First-principles data

- bare La2O3(0001) in its hexagonal polymorph, ordered monolayer of the sulfonic acid C12H26O3S (R-SO3H → RSO3* + H*, R = dodecyl, H* on a surface anion), 3.74 molecules per nm², 2 per cell: optB88-vdW on rev-vdW-DF2 geometries (remark: this kind of calculation missed its lab check; such changes were mostly too negative; includes a rearrangement of the surface) change in work function on coating (the step in the vacuum level, with no band bending) -1.13 eV
- amorphous InGaZnO4 quenched at 3 K/ps, In atom (with a share of the trapped electrons; neighbours O at 2.17, 2.19, 2.23, 2.38 and 2.50 Å; nearest metal In at 2.86 Å; 1.93 Å from the defect) at an O vacancy holding one H (charge -1; as H on metal; the missing O was bonded to 2 In and 1 Zn; nearest metals In at 1.8 Å, In at 1.9 Å, Zn at 2.2 Å, Ga at 3.3 Å and Zn at 3.5 Å): r²SCAN (remark: such values missed their lab check, which had only other elements; a learned potential made the glass; it may ionize in a larger cell; metals trap two of the electrons, and in HSE06 such forms are almost never as stable as charge +1) quadrupole coupling C_Q of ¹¹⁵In -210 MHz, field-gradient asymmetry η 0.47
- non-crystalline Ga-Zn oxide of metal composition Ga:Zn = 1:5, Zn atom (with a share of the trapped electrons; neighbours O at 2.01, 2.08 and 2.25 Å; nearest metal Zn at 2.52 Å; 2.78 Å from the defect) at interstitial H (charge -1; as a hydroxyl; nearest metals Zn at 2.5 Å, Zn at 2.5 Å, Zn at 2.8 Å, Zn at 2.9 Å and Ga at 3.0 Å): LAK on r²SCAN geometries (remark: such values missed their lab check; a learned potential made the glass; metals trap two of the electrons, and in HSE06 such forms are almost never as stable as charge +1; includes a lasting rearrangement of the glass) quadrupole coupling C_Q of ⁶⁷Zn -22.3 MHz, field-gradient asymmetry η 0.35
- bromellite (beryllium monoxide), O vacancy next to Li incorporated on the Be sublattice, charge -1, atom: Be with 3 O at 1.66 to 1.69 Å, 1.6 Å from the defect: r²SCAN ΔSCF (remark: such values missed their lab check, which had only other elements; functionals differ on Be's initial-state shifts) initial-state part of the Be 1s shift (relative to the perfect crystal) -0.50 eV, final-state (screening) part of the Be 1s shift (relative to the perfect crystal) -0.87 eV
- tantalum diboride (space group P6/mmm), vanadium diffusion via vacancies, on Ta's site, paired with a vacancy of Ta: RPBE on r²SCAN geometries (remark: not checked against measurements; activation energies built on it missed their lab check) migration barrier (within the (001) plane) 5.42 eV, upper bound on the migration barrier (in all three dimensions) 7.79 eV, top of the highest hop in which the guest moves (above the lowest guest-vacancy pair) 3.95 eV
- reaction Ni(CH2CHCH2)(Cp)* → Ni(CH2CHCH)(Cp)* + H* on Ni/Si-terminated NiSi(111) precovered with 5.2 Cl per nm², 1.16 nm² cell: RPBE//rev-vdW-DF2 (remark: the layer rearranges into a higher form than its reference, and a lower one may exist; the search may have missed a lower arrangement of the layer; the barrier may be too low, as DFT didn't follow the whole path; the reactant is unbound in this method, so this means little) activation barrier from the adsorbed reactant 1.44 eV
- hydroxylated monoclinic HfO2(001), with 7.6 bridging OH per nm², then modified (OH replaced by Br: 3.8 per nm²), recoil ejection of HfBr from the surface, kick along the outward normal to the group HfBr as a whole with ligands that it shared with its neighbours, which has 5 Hf-O and 1 Br-Hf bonds to the surface and whose Hf lies 2.60 Å below the highest atom, 1.06 nm² cell at 0 K: HSE06 on r²SCAN geometries (remark: not checked against measurements) frozen-atom removal energy (to take neutral HfBr far away with every atom frozen) 21.11 eV
- amorphous Ga-Zn oxide (Ga:Zn = 1:2), O atom (bonded to 4 Zn; 3.81 Å from the defect) at interstitial H (charge +1; as a hydroxyl; nearest metals Ga at 2.5 Å, Zn at 2.5 Å, Zn at 2.8 Å, Ga at 3.0 Å and Zn at 3.3 Å): r²SCAN (remark: such values missed their lab check; a learned potential made the glass; includes a lasting rearrangement of the glass; the sign means little, as η is near 1) quadrupole coupling C_Q of ¹⁷O 2.01 MHz, field-gradient asymmetry η 0.95
- elemental tantalum (space group P42/mnm), Be interstitial: r²SCAN Bader charge of Be 0.41 e, magnetic moment of Be 0 μB, relaxation volume 9.9 Å³, shortest Be-Ta distance 2.17 Å
- gas-phase dissociative electron attachment e⁻ + TeMe(OSiMe3) → Te(OSiMe3)⁻ + CH3: PBE0-D3(BJ)//ωB97X-D3(BJ) (remark: not checked against measurements) thermochemical threshold energy at 0 K 0.29 eV
- the reaction RuCl4* → RuCl3* + Cl* on Ru(0001) precovered with 13.8 Al per nm², 1.02 nm² cell: optB88-vdW//rev-vdW-DF2 (remark: the same calculation in rev-vdW-DF2 missed its lab check on clean surfaces' barriers; further bonds break past the saddle) activation barrier from the adsorbed reactant 0.39 eV, energy of the transition state relative to the gas-phase reactant -5.52 eV, energy of the transition state less that on the clean surface, both relative to the gas 0.25 eV
- bond scission in MoI4* giving MoI3* + I* on Si-terminated tetragonal MoSi2(112) after adsorption of an additional 16.9 Si atoms nm⁻², 1.24 nm² cell: harmonic transition-state theory on RPBE//rev-vdW-DF2 (remark: the surface itself rearranges; the layer rearranges into a lower form than its reference; the layer has a lower arrangement that the search missed; counts from the reactant's rearranged layer; may be too fast, as any rise to the separated fragments isn't counted) log10 of the forward rate constant in s⁻¹ (200 °C) 9.9, log10 of the forward rate constant in s⁻¹ (300 °C) 10.4, log10 of the forward rate constant in s⁻¹ (400 °C) 10.7